Simulation summary

Formula	Space group	System	Theory	Remark	Substitution energy E$_{sub}$ [eV]
Hf2Nb3WN6	P3m1	Ta substituting for W, 1 in 4	DFT-r2SCAN	doubtful: it includes the strain energy of another functional's geometry	-2.95
cubic SrF2	Fm-3m	Ag substituting for Sr, 1 in 8	DFT-r2SCAN	-	9.45
ordered Sn$_{0.5}$Ge$_{0.5}$	F$\bar{4}$3m	Ga$_{Sn}$, substitution level 1/16	PET-OMat-S (machine-learned potential)	-	-0.04
Cu3SSe2	Cmcm	Cl substituting for Se, 1 in 12	PBE+D3(BJ)	doubtful: it includes the strain energy of another functional's geometry	0.20
rhombohedral AlBiO$_3$	R3c	Hg$_{Al}$, substitution level 1/8	DFT-PBE	doubtful: it includes the strain energy of another functional's geometry	9.21
Ge3Si13	Cm	In substituting for Si (site 6 of 13), 1 in 26	DFT-PBEsol	doubtful: it includes the strain energy of another functional's geometry	1.25
Al$_4$RhIr	I4/mmm	Li$_{Rh}$, substitution level 1/4	DFT-PBE	-	2.30
orthorhombic Sb$_2$Se$_3$	Pnma	As$_{Se}$ (3-fold site), substitution level 1/24	MACE-MPA-0+D3(BJ) (machine-learned potential)	-	0.92